Computed values

We ran GLLB-SC on Sr₅Se₄Te (No. 71) (uniaxial strain ∥ [001]: +3.6%, transverse dimensions constant) and found that its calculated minimum vertical band gap is 4.064 eV.

We ran r2SCAN on AuSr₂O₂Cl (No. 166) and found that its calculated minimum vertical band gap is 2.975 eV.

We ran HSE06 on CdZnSr₂O₂Te₂ (No. 8) and found that its calculated minimum vertical band gap is 2.433 eV.

We ran M06 on Li2CdGeSe2S2 (P1) and found that its calculated minimum vertical band gap is 3.852 eV.

We ran PBE0 on CsMgN3O6 (R3) and found that its calculated minimum vertical band gap is 5.521 eV.

When CdCN2 (R-3m) (-1.5% uniaxial strain along [11-20]) is calculated with HISS, the calculated minimum vertical band gap is 4.343 eV.

We ran PBEsol on Si₇Sn (No. 121) and found that its calculated minimum vertical band gap is 0.504 eV.

We ran TM on AlInSc₂N₄ (No. 65) and found that its calculated minimum vertical band gap is 0.997 eV.

When LuYO3 (P21/m) is calculated with LDA, the calculated minimum vertical band gap is 2.103 eV.

When AlGaIn₃As₅ (No. 160) is calculated with HSE06, the calculated minimum vertical band gap is 0.659 eV.

We ran WC on Zn₄HgTe₄S (No. 82) and found that its calculated minimum vertical band gap is 0.684 eV.

We ran PBEsol on rutile (TiO₂) ([110]–[001] shear strain: +3.6%) and found that its calculated minimum vertical band gap is 1.854 eV. As measured, unstrained TiO2 (rutile, P42/mnm) has a smallest direct gap of 3.2 eV.

We ran LDA on ZnMg₃O₄ (No. 25) (under biaxial strain of +3% in the (001) plane) and found that its calculated minimum vertical band gap is 2.653 eV.

When AlCsSeS (No. 40) (uniaxial strain ∥ [001]: +1%, transverse dimensions constant) is calculated with TM, the calculated minimum vertical band gap is 3.220 eV.

We ran HSE06 on CaGeTe₂ (No. 166) (at p = 2 GPa) and found that its calculated minimum vertical band gap is 2.089 eV.

We ran PBEsol on GaYO₂S (No. 99) (at the lattice parameters of YAlO₂S) and found that its calculated minimum vertical band gap is 2.325 eV.